Computed values

r²SCAN predicts that indium-vacancy-assisted migration of indium-site silicon in indium phosphide (zinc-blende, q=-2) (remark: this method missed its lab check) has a migration energy barrier for 3D percolation of 2.96 eV.
r²SCAN gives the (001) surface of Sc4RuPt3 [P4/mmm] (ending in half a plane of Pt over Sc, Pt, Sc and Ru) an E_surf of 1.8 J m⁻².
r²SCAN predicts that a random alloy of Cu3As0.25Fe0.75S4 [I-42m] has an average first-neighbour As–S interatomic distance of 2.26 Å and an average first-neighbour Fe–S interatomic distance of 2.24 Å.
r²SCAN gives the (101) surface plane of Pd2CaGe2 [I4/mmm, no. 139] (terminated by Pd over Ge) a work function Φ of 4.8 eV.
r²SCAN predicts that the (011) surface plane of Nb3B4 [Immm, no. 71] (terminated by half a plane of Nb over Nb and B) has an E_surf of 3.9 J m⁻².
r2SCAN with HSE06 band edges gives the point defect W_Tc in scheelite-type potassium pertechnetate (remark: further charges may be stable) a PL band width W(300 K) for electron capture by the 0 state of 0.56 eV.
HSE06 gives interstitial H in AgInP2Se6 [P-31c] a (-/+) thermodynamic transition level above the valence band edge of 1.02 eV and a (-/+) thermodynamic transition level below the conduction band edge of 0.43 eV.
r²SCAN predicts that the (111) surface of Mg3ZnO4 [P4/mmm] (ending in MgO over MgO and MgO, from the bulk band edges) has an E_vac − E_CBM of 1.3 eV.